DFT results

Formula	Case	Method	Remark	¹⁷O Fermi contact term [MHz]	A_dip(¹⁷O) (A∥ = A_iso + 2A_dip) [MHz]
corundum (aluminium oxide)	Ga_Al-Mg_Al complex, charge +2, spin 3/2, about C1 symmetry, nucleus: O with 4 Al at 1.87 to 2.02 Å, 4.59 Å from the atom with the most spin	r2SCAN on HSE06 geometries	in a test radical the isotropic part was over 25% off the all-electron value	-8.39	-8.41
monoclinic hafnium dioxide	Sc_Hf defect, charge +1, spin 1, about C1 symmetry, nucleus: O with 1 Sc at 2.16 Å and 2 Hf at 2.16 to 2.23 Å, with the most spin	r2SCAN on HSE06 geometries	a lower, rearranged state exists; in a test radical the isotropic part was over 25% off the all-electron value	-41.9	-53.4